We ran HSE06 hybrid DFT on the (Va_{La} + Hf_{La}) complex in hexagonal lanthanum(III) oxide (charge -1, spin 1/2, about C1 symmetry, nucleus: La with 8 O at 2.38 to 2.89 Å, 2.79 Å from the atom with the most spin) (remark: this charge is never the stable one; not fully relaxed; the isotropic part lacks core polarization) and found that its A_iso(¹³⁹La) is -18.2 MHz and its ¹³⁹La dipolar hyperfine term A_dip (A∥ = A_iso + 2A_dip) is -1.29 MHz.